With r²SCAN, we obtain for polar orthorhombic (Pca21) HfO2 with Ce on 12.5% of the cation sites (epitaxial constraint: polar phase (001), biaxial strain -2%, orientation of lowest energy for this phase, 1 SQS, Hf28Ce4O64) (remark: not checked against measurements) a shortest edge of the pseudocubic cell of 4.983 Å, a middle edge of the pseudocubic cell of 5.183 Å and a longest edge of the pseudocubic cell of 5.313 Å.